Compound & Symmetry & System & Functional & Result \\
\hline
kesterite Ag$_{2}$ZnSnTe$_{4}$ & - & under biaxial strain of +2.25% in the (001) plane, other dimensions fixed & HSE06 hybrid DFT & calculated smallest direct gap 0.817 eV; energy relative to the unstrained cell 8.249 meV/atom; mean in-plane stress, positive in tension 1.764 GPa \\
pyrochlore Lu$_{2}$Ti$_{2}$O$_{7}$ & - & 1.5 GPa & HSE06 hybrid DFT & calculated smallest direct gap 4.364 eV \\
rhombohedral CdAlAsS & R3m & constrained to the CdGaAsS lattice & HSE06 hybrid DFT & calculated smallest direct gap 2.082 eV \\
rhombohedral Na$_{2}$PbHgCl$_{6}$ & R3 & -0.75% uniaxial deformation along [1$\bar{1}$00] & HSEsol+SOC & calculated smallest direct gap 3.547 eV \\